Formula	Symmetry	Method	Enthalpy of formation [eV/atom]
HgCu2O4	No. 88	r2SCAN	-0.56
MgScAlO4	P21/m	r2SCAN	-3.40
Ca2C	No. 12	r2SCAN	-0.06
CuBO2 delafossite	-	r2SCAN	-1.12
PdMg2La	No. 63	r2SCAN	-0.54
In2TlCl3	No. 63	r²SCAN+rVV10	-1.07
La3Ba2P3H4	No. 139	r2SCAN	-1.20
HfPtPdS6	No. 8	optB86b-vdW	-0.63